{"compound": "Nb2Ac3N5S2", "space_group": "I4/mmm, tetragonal", "method": "r²SCAN", "E(VB) − E(VB−1) [eV]": 0.00}
{"compound": "K2Se3 (potassium triselenide)", "space_group": "Cmc21, orthorhombic", "method": "r²SCAN+rVV10", "E(VB) − E(VB−1) [eV]": 0.11}
{"compound": "RbH2PO3S", "space_group": "Cm, monoclinic", "method": "r²SCAN", "E(VB) − E(VB−1) [eV]": 0.00}
{"compound": "Ga2S3 (gallium(III) sulfide)", "space_group": "R-3m, rhombohedral", "method": "r²SCAN+rVV10", "E(VB) − E(VB−1) [eV]": 0.06}